First-principles data

Within HSE06, Bi2AlS4Cl [C2/m] (at 1.5 GPa) is found to have a unit-cell parameter a of 11.96 angstrom, a lattice constant b of 3.741 angstrom, a c-axis length of 9.085 angstrom, a ρ of 5.643 g/cm³, a mean NN distance of 2.548 angstrom and a mean Al-site bond distance (CN = 6) of 2.445 angstrom. LiRh₇ [Fm3̄m] was studied in r2SCAN, where its volume per atom equals 13.4 A^3/atom.